Simulation summary

Calculations on hafnium zirconium palladium arsenide (HfZr2Pd4As4) (space group Pm, monoclinic) with TPSS (remark: doubtful: the average over energy may be far from the value at the Fermi level itself, and can even change the other way) yield a density of states within about 0.4 eV of the Fermi energy of 0.238 states/eV per atom. Calculations on intermetallic RuCu3Al4 (space group P4/mmm, tetragonal) with BLYP (remark: doubtful: it includes the strain energy of another functional's geometry) yield a formation energy of -0.31 eV per atom.